Calculated properties

Ir(acac)(CO)2* → Ir(CO)2* + acac* on Ir(211) with 6.6 CH3 nm⁻² preadsorbed, 1.82 nm² cell, acac: acetylacetonate by rev-vdW-DF2 (remark: this method missed its lab check on clean surfaces' barriers) => activation energy from the adsorbed reactant 0.22 eV, apparent activation barrier, referenced to the gas-phase reactant -1.26 eV, ΔETS relative to the clean surface (gas-phase reference for both) 3.04 eV
gaseous GaMe3(PMe3), name: trimethyl(trimethylphosphine)gallium by G0W0@ωB97X-D3(BJ)//ωB97X-D3(BJ) (remark: not checked against measurements) => BE of occupied level 8 (levels counted from the highest, degeneracies grouped) 15.5 eV, BE of occupied level 9 (levels counted from the highest, degeneracies grouped) 15.9 eV, BE of occupied level 10 (levels counted from the highest, degeneracies grouped) 18.5 eV, BE of occupied level 11 (levels counted from the highest, degeneracies grouped) 20.7 eV, BE of occupied level 12 (levels counted from the highest, degeneracies grouped) 21.2 eV, BE of occupied level 13 (levels counted from the highest, degeneracies grouped) 23.2 eV
free-standing (100) slab of polar orthorhombic (Pca21) HfO2 with 6 cation layers, polar axis along c, 1×2 cell, no passivation, 1 Hf replaced by La and 1 O replaced by F per 51 Å² cell, dopants in the first cation layer by LDA on r²SCAN+rVV10 geometries (remark: the same calculation in r2SCAN+rVV10 missed its lab check; the doped film is only metastable) => energy change on moving La from the middle of the film to the given site (negative if favorable) -2.414 eV per La
bare wurtzite ZnO(10-10), Mo atom (bonded to 2 O and 2 Cl, and to O of the surface) of intact adsorbed MoO2Cl2, coverage 0.75 per nm² by r²SCAN+rVV10 (remark: partly dissociated, with a bond stretched by over 18%; at best metastable, as a reacted form is lower) => shortest Mo-O bond distance 1.67 Å, maximum Mo–O bond length 1.74 Å, shortest Mo-Cl bond distance 2.27 Å, maximum Mo–Cl bond length 2.73 Å, adsorbate–substrate bond distance d(Mo–O) 1.91 Å, z − z(top heavy atom of the adsorbate-free surface) 1.9 Å
Nb3Al (space group Pm-3n), free-standing 1.01 nm thick (110) film, 11 atomic layers, both faces Nb-terminated and cut 0.92 Å above the next Al layer, 300 K, current along [001] by PBEsol on rescaled r²SCAN geometries (remark: not checked against measurements; functionals differ widely on its moments) => width-normalized ballistic conductance 6.90 G₀/nm, area-specific ballistic conductance G_bal/A 0.533 ×10¹⁵ S/m², ballistic G/A as a fraction of the bulk value 0.551, (σ/τ)/(σ/τ)_bulk at equal constant τ 0.370
ZB InP, (Se_P–H_i) defect complex, 0 charge state, C_3v configuration by r²SCAN => defect bond length d_H-In from a single-k-point calculation in the 64-site supercell 1.877 Å, net integrated spin magnetization 0 μB
Si3H8 adsorbed on silicon-terminated RhSi(011) with the MnP structure (lattice axes b < a < c) and a precoverage of 12.6 Si per nm², 1.58 nm² surface supercell by r²SCAN+rVV10//rev-vdW-DF2 (remark: the same calculation in rev-vdW-DF2 missed its lab check on clean surfaces; the search may have missed a lower arrangement of the layer) => adsorbate binding energy (negative = attractive) -0.55 eV
adsorbate-free α-Al2O3(1-102), ordered monolayer of the thiol C10H5F17S (R-SH → RS* + H*, R = 1H,1H,2H,2H-perfluorodecyl, H* on a surface anion) by optB88-vdW on rev-vdW-DF2 geometries (remark: not checked against measurements; a small difference, which magnifies errors) => ΔE_rxn per additional molecule for a coverage change from 2.05 to 2.74 nm⁻² (exothermic if negative) -2.6 eV, ΔE_rxn per additional molecule for a coverage change from 2.74 to 3.08 nm⁻² (exothermic if negative) -0.9 eV
decomposition of SiH3CH3* to SiH2CH3* + H* over silicon-terminated TaSi2(10-12) with preadsorbed fluorine (15.7 atoms/nm²), 1.53 nm² surface supercell by optB88-vdW//rev-vdW-DF2 (remark: the same calculation in rev-vdW-DF2 missed its lab check on clean surfaces' barriers; the layer has a lower arrangement that the search missed; the surface itself rearranges; counts from the reactant's rearranged layer; the search may have missed a lower arrangement of the layer; may include a further rebuilding of the surface; it binds differently on the clean surface) => ΔETS relative to the clean surface (gas-phase reference for both) 0.79 eV
cubic Sc2O3 (space group Ia-3), Zr on Sc's site, charge -1, on the Sc site with 6 O at 2.08 to 2.16 Å, atom: O with 3 Sc at 2.08 to 2.16 Å and 1 Zr at 2.35 Å, 2.4 Å from the defect by r²SCAN => ground-state q_Bader(O) -1.39 e, shift in the QTAIM atomic charge of O from its value in the defect-free crystal -0.01 e
an extra Na atom in amorphous HfSiO4, charge +1, mean over cells by DD-PBE0 on r²SCAN geometries (remark: not checked against measurements; a learned potential made the glass; a lower path may be missing) => barrier to diffuse 10 Å from its lowest-energy site 1.54 eV
non-crystalline In-Zn oxide of metal composition In:Zn = 2:1, O atom (of a hydroxyl; neighbours Zn at 1.99 Å (which has 4 O), In at 2.15 Å (5 O), Zn at 2.32 Å (5 O); H at 0.987 Å; 0.99 Å from the defect) at interstitial H (charge +1; as a hydroxyl; nearest metals Zn at 2.3 Å, Zn at 2.4 Å, In at 2.7 Å, Zn at 2.9 Å and In at 2.9 Å) by LAK with a full core hole on r²SCAN geometries (remark: such values missed their lab check; a learned potential made the glass) => O K-edge onset energy relative to that of the same atom in the defect-free cell 2.18 eV, shift in the center of gravity of the O K-edge absorption relative to the same atom without the defect 0.95 eV